Calculated properties

At the r2SCAN meta-GGA level, the (011) surface plane of Pb2TiOF6 (#1) shows a surface energy per unit area of 0.42 J m⁻².

At the r2SCAN meta-GGA level, the (001) surface plane of NiPtSi2 (#11) (no spin) shows a surface energy per unit area of 1.57 J m⁻².

At the DFT (PBEsol) level, the (21-30) surface plane of LaPd2Ga3 (#191) shows a surface energy per unit area of 1.28 J m⁻².

At the r2SCAN meta-GGA level, the (010) surface of Ba2PtAu2 (Cmcm) shows a surface energy per unit area of 0.40 J m⁻².

According to r2SCAN meta-GGA, the (211) surface of Co2B (I4/mcm) has a surface energy per unit area of 2.61 J m⁻².

At the r2SCAN meta-GGA level, the (01-12) surface plane of PbBO3 (#148) shows a surface energy per unit area of 0.64 J m⁻².

At the r2SCAN+rVV10 level, the (310) surface plane of Na4RhH5 (#87) shows a surface energy per unit area of 0.21 J m⁻².

At the r2SCAN meta-GGA level, the (210) surface plane of FeNiAl2 (#225) shows a surface energy per unit area of 2.23 J m⁻².

At the r2SCAN+rVV10 level, the (311) surface plane of Cs8PdI6 (#139) shows a surface energy per unit area of 0.23 J m⁻².

According to r2SCAN+rVV10, the (011) surface plane of GdSc22AlTe12S24 (#25) has a surface energy per unit area of 0.62 J m⁻².

At the r2SCAN+U+rVV10 level, the (102) surface of NaCrF6 (P42/mcm) shows a surface energy per unit area of 0.22 J m⁻².

According to r2SCAN meta-GGA, the (001) surface of YPa3N4 (P4/nmm) has a surface energy per unit area of 1.27 J m⁻².

At the r2SCAN meta-GGA level, the (010) surface of Al4GeC4 (Pnnm) (remark: may be polar) shows a surface energy per unit area of 1.70 J m⁻².

According to r2SCAN meta-GGA, the (101) surface plane of AcNi2As2 (#44) (no spin) has a surface energy per unit area of 0.93 J m⁻².

At the r2SCAN meta-GGA level, the (331) surface plane of ordered In0.25Al0.75N (#215) (remark: may be polar) shows a surface energy per unit area of 2.50 J m⁻².

At the r2SCAN+rVV10 level, the (110) surface plane of LaAlN2 (#129) (remark: may be polar) shows a surface energy per unit area of 2.56 J m⁻².

At the r2SCAN meta-GGA level, the (210) surface of Cs4TiO4 (P42/nmc) shows a surface energy per unit area of 0.20 J m⁻².

At the DFT (PBEsol) level, the (013) surface of BaNi2P4 (Cccm) (no spin) shows a surface energy per unit area of 0.80 J m⁻².

According to r2SCAN meta-GGA, the (0001) surface plane of Ba5SrMg2Si4O16 (#156) has a surface energy per unit area of 0.89 J m⁻².

At the r2SCAN+rVV10 level, the (0001) surface plane of MgAl4O2N4H2 (#164) shows a surface energy per unit area of 0.19 J m⁻².

According to r2SCAN+rVV10, the (11-24) surface plane of LiPtBi (#194) has a surface energy per unit area of 0.79 J m⁻².

According to r2SCAN meta-GGA, the (101) surface plane of Y2ZnTe4 (#62) has a surface energy per unit area of 0.37 J m⁻².

At the r2SCAN meta-GGA level, the (10-11) surface of NiAs-type PtSb (P63/mmc) shows a surface energy per unit area of 0.70 J m⁻².

At the r2SCAN meta-GGA level, the (11-26) surface of Zr3WRe5 (R-3m) shows a surface energy per unit area of 3.11 J m⁻².

At the r2SCAN meta-GGA level, the (01-12) surface plane of Mg3Ga2Te4O18 (#155) shows a surface energy per unit area of 1.11 J m⁻².

At the r2SCAN meta-GGA level, the (211) surface of Cu3Ga5Sb2S6 (I-43m) (remark: may be polar) shows a surface energy per unit area of 0.61 J m⁻².

At the r2SCAN meta-GGA level, the (112) surface plane of Y2RuIr (#123) shows a surface energy per unit area of 1.67 J m⁻².

According to r2SCAN+rVV10, the (11-23) surface of Mg10Sb2Te7 (R-3m) has a surface energy per unit area of 0.62 J m⁻².

At the r2SCAN meta-GGA level, the (150) surface of LaHg2Ga3 (Cmcm) shows a surface energy per unit area of 0.62 J m⁻².

At the r2SCAN meta-GGA level, the (11-20) surface plane of Co2Ge3 (#164) shows a surface energy per unit area of 0.73 J m⁻².

At the r2SCAN+rVV10 level, the (10-17) surface plane of Tl7Pb15Bi5O (#160) shows a surface energy per unit area of 0.47 J m⁻².

According to DFT (PBEsol), the (100) surface plane of Ti2TaNbC4 (#119) has a surface energy per unit area of 1.79 J m⁻².